crystal  space group  method  mean Bader charge (Cr) [e]  mean Bader charge (Mn) [e]  mean Bader charge (Co) [e]  mean Bader charge (Ga) [e]
CrMnCoGa  F$\bar{4}$3m, No. 216  r²SCAN  0.41  0.27  -0.44  -0.23